r2SCAN meta-GGA gives FePb2 in Pnnm (same cell size and shape as FeSb2) an electronic density of states near the Fermi level (within about 0.2 eV) of 0.491 states/eV per atom, a spin polarisation of the electronic states near the Fermi level of -31.47 % and a maximum local spin moment of 1.774 Bohr magnetons.
DFT (PBE) predicts that PbSn in I-4m2 has an electronic density of states near the Fermi level (within about 0.2 eV) of 0.584 states/eV per atom and a Fermi-surface average of vF of 11.53 10⁵ m/s.
PBE+D3(BJ) predicts that Re2SSeTe2 in P3m1 has an electronic density of states near the Fermi level (within about 0.2 eV) of 0.773 states/eV per atom.
RPBE gives Hf2Ti3N5 in R-3m (biaxially strained by +1% in the (0001) plane) an electronic density of states near the Fermi level (within about 0.2 eV) of 0.394 states/eV per atom.
rev-vdW-DF2 gives CuSnAl2S5 in P3m1 (P = 8 GPa) an electronic density of states near the Fermi level (within about 0.2 eV) of 0.331 states/eV per atom.
DFT (PBEsol) gives ZrNbCN in R3m (ε_[11-20] = +1%, uniaxial) an electronic density of states near the Fermi level (within about 0.2 eV) of 0.331 states/eV per atom, a Fermi-surface average of vF of 6.707 10⁵ m/s, an E_strained − E_unstrained of 1.414 meV atom⁻¹ and a σ_uniaxial (tensile > 0) of 4.098 GPa.
rev-vdW-DF2 gives RhCo in P-6m2 an electronic density of states near the Fermi level (within about 0.2 eV) of 1.248 states/eV per atom, a Fermi-surface average of vF of 3.336 10⁵ m/s, a spin polarisation of the electronic states near the Fermi level of -6.52 % and a maximum local spin moment of 1.851 Bohr magnetons.
DFT-LDA predicts that B2 TiCo in Pm-3m (remark: doubtful) has an electronic density of states near the Fermi level (within about 0.2 eV) of 1.300 states/eV per atom and a Fermi-surface average of vF of 3.388 10⁵ m/s.
DFT (PBE) predicts that Li2TiMoO6 in P4/mmm (P = 20 GPa) (remark: doubtful) has an electronic density of states near the Fermi level (within about 0.2 eV) of 0.064 states/eV per atom.
DFT (PBEsol) gives ScZrCo2In in Cmmm an electronic density of states near the Fermi level (within about 0.2 eV) of 1.002 states/eV per atom.
DFT (PBEsol) predicts that In5Bi in R-3m has an electronic density of states near the Fermi level (within about 0.2 eV) of 0.322 states/eV per atom.
DFT (PBEsol) predicts that TaNiGa2 in I4/mmm has an electronic density of states near the Fermi level (within about 0.2 eV) of 1.126 states/eV per atom and a Fermi-surface average of vF of 2.289 10⁵ m/s.
DFT (PBEsol) predicts that Ni4PdCuSn2 in R-3m has an electronic density of states near the Fermi level (within about 0.2 eV) of 0.554 states/eV per atom.
DFT-LDA predicts that Sn2Si2CGe3 in Amm2 (+1.5% uniaxial strain along [010], other dimensions held) has an electronic density of states near the Fermi level (within about 0.2 eV) of 0.123 states/eV per atom.
rSCAN predicts that Zr2MoRu3Si3 in Amm2 (remark: doubtful: the average over energy may be far from the value at the Fermi level itself, and can even change the other way) has an electronic density of states near the Fermi level (within about 0.2 eV) of 0.545 states/eV per atom.
r2SCAN meta-GGA predicts that Pb3Si in P-4m2 (on the lattice of Sn3Si) has an electronic density of states near the Fermi level (within about 0.2 eV) of 0.139 states/eV per atom.